We ran r²SCAN+DMFT on the frontier bands at 600 K, paramagnetic on Na2NbSe3 (space group P63/mcm) (bands: r2scan, kelvin: 600) and found that its paramagnet's gap by DMFT on the frontier bands is 0.0 eV and its paramagnet's lasting local moment along one axis by DMFT on the frontier bands is 0.7 μB.
When a (10-1) slab of NaMn3AlO8 (space group P21) is calculated with r2SCAN, the surface energy is 0.98 J/m2.
When LaSc2Ge3 (space group Cmcm) is calculated with r2SCAN, the volume is 21.7 Å³/atom.
We ran PBEsol on MgBe2N2 (space group P-3m1) and found that its net moment is 0.00 μB/atom.